First-principles data

| Compound | System | Functional | Remark | Segregation energy from the sixth atomic layer to an adatom's place (negative if favourable) [eV] | Segregation energy from the sixth atomic layer to the top atomic layer (a site that bears an adatom) (negative if favourable) [eV] | Segregation energy from the sixth atomic layer to the top atomic layer (a threefold site) (negative if favourable) [eV] | Segregation energy from the sixth atomic layer to the second atomic layer (negative if favourable) [eV] | Segregation energy from the sixth atomic layer to the third atomic layer (negative if favourable) [eV] |
|---|---|---|---|---|---|---|---|---|
| clean germanium (111) surface with a 2×2 array of adatoms | neutral Sn atom on Ge's site, surface supercell of 1.66 nm² | HSE06-D3(BJ)//r2SCAN+rVV10 | r2SCAN+rVV10 missed its lab check | -0.57 | -0.32 | -0.23 | -0.27 | -0.13 |